DD-RSH-CAM run on ZB InAs, K-for-In substitution finished: distance from the K atom to its nearest neighbour, As (charge 0) = 2.98 Å, displacement of the K atom from the lattice site (charge 0) = 1.45 Å